Calculated properties

Ga2B2AsSb3 [Pm]
functional: HSE06
theoretical E_gap: 0.00 eV

Sc2Ni2SnS [R3m, #160], under biaxial strain of -1% in the (0001) plane
functional: PBEsol
theoretical E_gap: 0.00 eV

ZrNb2 [Fd-3m, #227], in the unit cell of ZrV2
functional: r2SCAN
theoretical E_gap: 0.00 eV

SnGeSiN4 [Pm], +3.6% shear strain between [010] and [001]
functional: HSE06@PBE
theoretical E_gap: 2.82 eV